Calculated properties

## non-crystalline In-Zn oxide of metal composition In:Zn = 1:2, O atom (neighbours Zn at 1.91 Å (which has 3 O), Zn at 1.95 Å (4 O), Zn at 2.00 Å (4 O), Zn at 2.07 Å (5 O); 2.73 Å from the defect) at an O vacancy (charge 0; the missing O was bonded to 1 In and 3 Zn; nearest metals In at 1.9 Å, Zn at 2.0 Å, Zn at 2.5 Å, Zn at 2.6 Å and Zn at 3.3 Å)
r²SCAN ΔSCF results
remark: not checked against measurements; a learned potential made the glass; the structure isn't a minimum in HSE06; includes a lasting rearrangement of the glass
E_B(O 1s) − ⟨E_B(O 1s, defect-free film)⟩: 0.61 eV